Calculated properties

Q: What does r²SCAN give for LaYRh₄Sn₂ [No. 187]?
A: The average Bader volume per La atom is 21.2 Å^3, the average Bader volume per Y atom is 14.8 Å^3, the average Bader volume per Rh atom is 21.0 Å^3 and the average Bader volume per Sn atom is 20.7 Å^3.

Q: What does r²SCAN give for SrRhZn₁₁ [No. 12]?
A: The ratio of absorption cross-section to particle volume for a small sphere suspended in water at wavelengths of 400 to 700 nm is 14 μm²/μm³ and the ratio of absorption cross-section to particle volume for a small sphere suspended in water at wavelengths of 700 to 1350 nm is 3.2 μm²/μm³.

Task: estimate the r²SCAN result for ScZr2Co3 [P-3m1].
Answer: Zr–Co nearest-neighbor distance 2.72 Å and Sc–Co nearest-neighbor distance 2.73 Å

Task: estimate the r²SCAN result for CrRh [No. 12].
Answer: Fermi-level DOS projected onto Cr 3d orbitals (per eV per Cr atom) 0.67 and Fermi-level DOS projected onto Rh 4d orbitals (per eV per Rh atom) 0.62

Task: estimate the r2SCAN with spin–orbit coupling result for barium indate [No. 25].
Answer: SOC-induced valence-band spin splitting 0.00 meV and spin splitting ΔCB 0.00 meV

Task: estimate the r²SCAN result for Cu₅Zn₆ [No. 71].
Answer: ε2^inter(3 eV) 10 and ε2^inter(5 eV) 5.2

Q: What does r²SCAN give for Y4Ga2S [C2/m]?
A: The plasma frequency is 1.92 eV, the rms band velocity at the Fermi level is 2.74 ×10⁵ m/s, the product of resistivity and mean free path is 39.3 ×10⁻¹⁶ Ω m², the lowest plasma frequency ωp is 1.16 eV, the maximum plasma energy ħω_p is 2.63 eV and the product of resistivity and electron mean free path along the most favourable axis is 21.9 ×10⁻¹⁶ Ω m².

Task: estimate the r²SCAN result for Cu3Ga [P63/mmc].
Answer: reflectance dip wavelength 500 nm and reflectivity at the dip wavelength 40 %

Q: What does r²SCAN give for LiBa₂CuP₂ [No. 187]?
A: The mh* (ab plane) is 0.28 m_0 and the mh* (∥ c) is 1.8 m_0.

Q: What does r2SCAN+U give for AgNiCrF₆ [No. 163]?
A: The mean Bader effective charge QB of Ag is 0.85 e, the mean Bader effective charge QB of Ni is 1.49 e, the mean Bader effective charge QB of Cr is 2.05 e and the mean Bader effective charge QB of F is -0.73 e.

Q: What does r2SCAN+rVV10 give for barium hydride iodide [No. 129]?
A: The E(VB) − E(VB−1) is 0.93 eV.

Task: estimate the r²SCAN result for Hf3CrNi12 [P4/mmm].
Answer: formation energy -0.3 eV atom⁻¹